Computed values

formula, symmetry, system, functional, result
As2Se, "I41/amd, No. 141", -, GGA-PBEsol, cell length a 6.927 Å; cell length c 5.270 Å; D_calc 6.009 g cm⁻³; mean nearest-neighbor separation 2.628 Å
ScBiAl2O6, R3, -0.8% uniaxial strain along [1-100], GGA-PBE, cell length a 5.245 Å; cell length c 13.39 Å; D_calc 6.272 g cm⁻³; mean nearest-neighbor separation 1.967 Å; minimum distance from O to its nearest neighbors 1.877 Å; maximum distance from O to its first-shell neighbors 2.348 Å